First-principles data

| Crystal | Space group | System | Method | Remark | Result |
|---|---|---|---|---|---|
| gaseous Al(iPr)Cl2 | - | name: dichloro(isopropyl)aluminium | ωB97M-V//ωB97X-D3(BJ) | - | proportion of C 2p character in the vertically ionised molecular orbital 55 %; proportion of H 1s character in the vertically ionised molecular orbital 17 %; proportion of Cl 3p character in the vertically ionised molecular orbital 15 %; proportion of Al 3s character in the vertically ionised molecular orbital 6 %; rms radius of the hole orbital for vertical ionization 1.9 Å |
| Ge DB with Ge_2O backbonding near the Al2O3/Ge(001) interface | - | 0.8 Å into the Ge from interface 1, the upper (001) face of Ge against Al2O3, Fermi level at the VBM of Ge, against H2 molecules | DFT-r2SCAN | one site in one model; not checked against measurements | ΔEf (q = 0) from the H-terminated site 0.79 eV; ΔEf (q = -1) from the H-terminated site 0.69 eV |
| Zn-W co-doped wurtzite GaN with 12.5% Zn and 4.17% W on the cation sites | - | stress-free, one quasi-random Ga40Zn6W2N48 cell | DFT-r2SCAN | not checked against measurements | a 3.209 Å; c-axis lattice parameter 5.207 Å |
| Ta2N | P-31m, #162 | molybdenum diffusion by exchange with a vacancy, on Ta's site, paired with a vacancy of Ta | PBEsol on r²SCAN geometries | not checked against measurements | vacancy–solute binding energy, positive for attraction 0.24 eV |
| an O vacancy with added NH near the interface of amorphous Al2O3 on amorphous InGaZnO4 | - | 1.5 Å into the amorphous InGaZnO4 from interface 1 | DFT-r2SCAN | one site in one model; one charge is only metastable; the glass itself may hold the carrier; the same calculation in HSE06 missed its lab check | (+2/+1) charge transition level above the a-InGaZnO4 VBM 1.66 eV |
| a-Si2N2O | - | reaction Si-N + H2O → Si-OH + H-N of one molecule with one Si-N bond, at one 1.87 Å bond picked for a low product, with the attacked Si bonded to 1 O and 3 N, and the leaving N to 3 Si at angles of 89° and 153° to the bond, at the transition state | r²SCAN+rVV10 | a learned potential made the glass; the highest of 2 saddles; a higher saddle may lie on the way | net atomic charge on the attacked Si (Bader) 3.13 e; atoms-in-molecules (AIM) net charge of the leaving nitrogen -2.18 e; Bader charge of the molecule-derived O -1.37 e; atoms-in-molecules (AIM) net charge of the transferred hydrogen 0.60 e |
| gaseous Ga(O2CH)3 | - | name: tris(formato)gallium | ωB97M-V//ωB97X-D3(BJ) | - | proportion of O 2p character in the vertically ionised molecular orbital 94 %; rms radius of the hole orbital for vertical ionization 2.2 Å |
| oxygen vacancy near the a-HfO2/a-InGaZn4O7 interface | - | 2.9 Å into the amorphous InGaZn4O7 from interface 2, total charge +2, reaction: H in the O vacancy + H on a nearby anion → the vacancy + H2 | DFT-r2SCAN | one path at one site in one model; the reactants have a lower arrangement; only H's modes are counted; not checked against measurements | vibrational zero-point term in the forward activation barrier for ¹H -0.131 eV; ΔE_ZPE‡ (forward, D) -0.093 eV; zero-point energy correction to the reverse barrier for hydrogen -0.032 eV; ΔE_ZPE,rev (D) -0.023 eV; change in reaction energy due to zero-point energy, for hydrogen -0.099 eV; difference in zero-point energy between products and reactants, with deuterium -0.070 eV |
| gas-phase ion-pair formation e⁻ + In(OMe)2 → In(OMe)⁺ + OCH3⁻ + e⁻ | - | - | B2GP-PLYP-D3(BJ)//ωB97X-D3(BJ) | not checked against measurements | 0 K thermochemical limit for the reaction 7.93 eV |
| gas-phase conversion of HfCl4 to Hf(CH3O)Cl3 via protonolysis by CH3OH with release of HCl | - | - | ωB97X-D3(BJ) | - | Hf–O internuclear separation for the new bond in the first-listed product 1.87 Å; Mayer bond order (MBO) of the newly formed Hf–O bond in the first product 1.17; Hirshfeld charge of Hf in the first product 0.71 e; H–Cl internuclear separation for the new bond in the second-listed product 1.28 Å; Mayer bond order of the second product's new hydrogen–chlorine bond 0.99 |
| gas-phase dissociative ionization e⁻ + Ru(chd)(CO)3 → Ru(CO)3⁺ + chd + 2 e⁻ | - | chd: 1,3-cyclohexadiene | B2GP-PLYP-D3(BJ)//ωB97X-D3(BJ) | not checked against measurements | 0 K thermochemical limit for the reaction 10.80 eV |
| SiO2 on the polar faces of GaN | - | N atom (bonded to 1 Si at 1.89 Å and 3 Ga at 1.92 to 2.06 Å; 3.0 Å from the defect's centre; 0.3 Å into the GaN from the interface at the N face (000-1) of GaN) at interstitial H (charge +1; 2.5 Å into the GaN from the interface at the N face (000-1) of GaN) in a stack | r²SCAN ΔSCF on HSE06 geometries | atoms' shifts narrowly missed their lab check; one small model of the interface | N 1s core-level shift (CLS) referenced to the same atom in the defect-free cell 0.72 eV |
| gas-phase ion-pair formation e⁻ + MoCpH → MoH⁺ + Cp⁻ + e⁻ | - | - | r²SCAN-D4//ωB97X-D3(BJ) | not checked against measurements; a ground state's spin is unsure | 0 K thermochemical limit for the reaction 9.00 eV |
| SiO2 on strained Si0.5Ge0.5(001) lattice-matched in plane to Si | - | O vacancy with added N (charge -1; 0.1 Å into the Si0.5Ge0.5 from the interface; nearest its centre are N at 0.0 Å, Si at 1.6 Å and Si at 1.6 Å) in a stack | PBEsol on HSE06 geometries | atoms' shifts narrowly missed their lab check; one small model of the interface; the alloy is an ordered stand-in; includes a wider rearrangement of the stack; atoms move off their sites | change in initial-state Si 2p binding energy caused by the defect at one atom 4.0 Å from its centre -0.27 eV; change in initial-state O 1s binding energy caused by the defect at one atom 4.1 Å from its centre -0.24 eV; change in initial-state Si 2p binding energy caused by the defect at one atom 4.1 Å from its centre -0.30 eV; change in initial-state Ge 2p binding energy caused by the defect at one atom 4.1 Å from its centre -0.38 eV |
| amorphous In2O3 | - | In atom (bonded to 6 O; 3.76 Å from the defect) at interstitial H (charge -1; as H on metal; nearest metals In at 1.8 Å, In at 1.9 Å, In at 2.8 Å, In at 2.9 Å and In at 3.5 Å) | HSE06 on r²SCAN geometries | such values missed their lab check, which had only other elements; a learned potential made the glass; usually not the lowest form at this charge | ¹¹⁵In NMR quadrupolar coupling parameter C_Q 206 MHz |
| the Ir vacancy on fcc Ir(210) | - | ideal cut | DFT-r2SCAN | not checked against measurements; this ideal face wouldn't be stable in equilibrium | Vineyard attempt frequency across [001] 4.2 THz; abs(ν‡), imaginary mode at the transition state, across [001] 2.0 THz |